{"compound": "cubic ScZrPd4", "space_group": "F-43m, no. 216", "method": "PET-OMat-S (machine-learned potential)", "bulk modulus B [GPa]": 148}
{"compound": "Ti8Si5Ge3", "space_group": "Pm", "system": "-1% biaxial strain in the (001) plane", "method": "PBEsol", "calculated band gap Eg [eV]": 0.00}
{"compound": "orthorhombic Sn2SbVO6", "space_group": "Amm2, no. 38", "method": "HSE06", "calculated band gap Eg [eV]": 2.21}
{"compound": "cubic YFeTe3", "space_group": "Pm-3m, no. 221", "method": "LDA", "remark": "doubtful", "net spin moment [μB per atom]": 0.30}
{"compound": "BiCl3", "system": "sheet, -1.6% uniaxial strain in its plane, at right angles to a shortest lattice vector", "method": "HSE06", "E_vac − E_CBM [eV]": 4.22}
{"compound": "cubic LiCaPb2", "space_group": "F-43m, no. 216", "method": "TPSS", "calculated band gap Eg [eV]": 0.00}
{"compound": "tetragonal Ba2ZrS4", "space_group": "I4/mmm, no. 139", "system": "under biaxial strain of -0.5% in the (001) plane", "method": "HSE06@PBE", "calculated band gap Eg [eV]": 1.64}
{"compound": "TiSeS", "space_group": "P3m1", "method": "vdW-DF2", "V/N [Å3/atom]": 23.7}
{"compound": "cubic W", "space_group": "Im-3m, no. 229", "method": "PBE", "D_calc [g/cc]": 18.88, "mean nearest-neighbor separation [angstrom]": 2.759, "unit-cell parameter a [angstrom]": 3.186, "avg. NN distance at the W site (8 neighbors) [angstrom]": 2.759, "experiment": "density 19.3 g/cm³ (bcc, wire), a = 3.165 Å (bcc, 298 K)"}
{"compound": "orthorhombic BaTiO3", "space_group": "Amm2, no. 38", "system": "under biaxial strain of -4.5% in the (010) plane", "method": "PBE", "lowest zone-center optical phonon frequency (negative if imaginary) [cm-1]": 145.0, "orientationally averaged electronic relative permittivity εr,∞": 5.857, "mean long-wavelength refractive index": 2.420, "experiment": "unstrained BaTiO3 (P4mm): electronic permittivity 5.76 (approximate, square of visible refractive index 2.4); unstrained BaTiO3 (orthorhombic, Amm2): refractive index 2.395 (at 589 nm, least principal value)"}
{"compound": "trigonal HfGeSi2O8", "space_group": "P3m1, no. 156", "system": "at 1.5 GPa", "method": "r²SCAN", "unit-cell parameter a [angstrom]": 5.532, "cell length c [angstrom]": 9.257, "D_calc [g/cc]": 2.946, "mean nearest-neighbor separation [angstrom]": 1.647, "distance from oxygen to the closest atom in its first coordination shell [angstrom]": 1.595, "first-shell O bond distance (max.) [angstrom]": 1.934}
{"compound": "trigonal Sn3S2Se", "space_group": "P-3m1, no. 164", "system": "constrained to the Pb3S2Se lattice", "method": "PBE", "remark": "without LO-TO splitting", "ω_max(Γ) [cm-1]": 202}
{"compound": "rhombohedral Co4GaGe3", "space_group": "R3, no. 146", "system": "under biaxial strain of +1% in the (11-20) plane", "method": "PBEsol", "cell length c [angstrom]": 8.091, "D_calc [g/cc]": 8.938, "mean nearest-neighbor separation [angstrom]": 2.358, "distance from gallium to the closest atom in its first coordination shell [angstrom]": 2.412, "first-shell Ga bond distance (max.) [angstrom]": 2.850, "out-of-plane strain ε⊥ for the (11-20) orientation [%]": -0.840}
{"compound": "trigonal Cu3In2GaO6", "space_group": "P-3m1, no. 164", "method": "PBEsol+U", "bulk modulus B [GPa]": 134}
{"compound": "cotunnite-type BaH2", "system": "uniaxial [100] strain of +2.4%", "method": "PBEsol", "lowest zone-center optical phonon frequency (negative if imaginary) [cm-1]": 62.25, "orientationally averaged electronic relative permittivity εr,∞": 4.538, "mean long-wavelength refractive index": 2.130}
{"compound": "trigonal Ba3Si6N2O12", "space_group": "P-3, no. 147", "method": "PBE", "electron effective mass [m_0]": 0.48}